Simulation summary

When Tl2ZnSiTe4 (I-42m, #121) (temperature: 900, bands: hse06, carriers: holes, doping: 19) is calculated with perturbation theory (r2SCAN), the high-frequency dielectric constant used as input to AMSET is 10.5.
When AcTe2S (Cmcm) (start: r²SCAN) is calculated with G0W0@r2SCAN, the hot-electron lifetime at 2 eV (G0W0) is 14.6 fs, the electron IMFP at 2 eV (G0W0) is 15.1 nm and the electron IMFP at 5 eV (G0W0) is 3.4 nm.
We ran HSE06 on Mg13HgSi7 (R3, #146) and found that its calculated energy band gap is 0.45 eV.
When Co4RhIr (P4/mmm) is calculated with r2SCAN, at 300 K with vibrations, the V(300 K) from r2SCAN with phonon contributions is 12.38 Å³ per atom.
We ran r2SCAN+rVV10 on a (010)-oriented surface of NaAg2TaSeS3 (Pmn21, #31) and found that its γ_surf is 0.26 J m⁻².
We ran r2SCAN on TiSnO3 (P-31c, #163) and found that its density is 4.42 g/cc, its energy relative to the most stable decomposition products is 11 meV atom⁻¹ and its atomisation energy per atom is 5.84 eV/atom.
We ran r2SCAN on Li2GeV2O8 (P-4) and found that its bulk elastic modulus is 31 GPa.
We ran TASK on NiPtS2 (Pmna) and found that its calculated min. direct gap minus Eg (TASK mGGA) is 0.00 eV.
We ran r2SCAN on NdPtSe3 (Cmcm) and found that its atomic volume is 22.1 Å³ per atom.
When GeSb12O20 (I23, #197) is calculated with HSE06, the formation enthalpy is -1.24 eV/atom.
When Sr3PtAs2 (R-3c, #167) (temperature: 600, bands: hse06, carriers: electrons, doping: 19) is calculated with AMSET without the carriers' screening of phonons (r2SCAN's bands fitted to HSE06's, with spin-orbit coupling), the electron mobility at 600 K (AMSET) is 3 cm² V⁻¹ s⁻¹, the electron mobility μe at 600 K along the second-highest-mobility axis (AMSET) is 3 cm² V⁻¹ s⁻¹, the fraction of electron scattering due to polar phonons in the pure crystal at 600 K is 96 %, the Fröhlich scattering rate for electrons in the pristine material at 600 K is 337.4 per ps, the electron mobility at n = 10¹⁹ cm⁻³ and 600 K (AMSET) is 3 cm² V⁻¹ s⁻¹ and the n-type electrical conductivity from AMSET at a carrier density of 10¹⁹ cm⁻³ and T = 600 K is 5 S/cm.
We ran r2SCAN on gamma-TaON and found that its density is 8.68 g/cc, its energy relative to the most stable decomposition products is 44 meV atom⁻¹ and its atomisation energy per atom is 7.30 eV/atom.